Computed values

| Crystal | Symmetry | Theory | Result |
|---|---|---|---|
| magnesium molybdate | P-1, #2 | r2SCAN | density 2.87 g/cm³; energy above competing phases 26 meV/atom; cohesive energy 5.58 eV/atom |
| Ta5AlGe2 | I4/mcm | r2SCAN | density 13.39 g/cm³; energy above competing phases -28 meV/atom; cohesive energy 6.80 eV/atom; states at Fermi level 0.18 per eV per atom |
| Sc5ZrN6 | C2/m | r2SCAN | density 4.83 g/cm³; energy above competing phases -1 meV/atom; cohesive energy 6.73 eV/atom; states at Fermi level 0.13 per eV per atom |
| RhH3 | R-3c, #167 | r2SCAN | density 6.44 g/cm³; energy above competing phases 127 meV/atom; cohesive energy 3.01 eV/atom |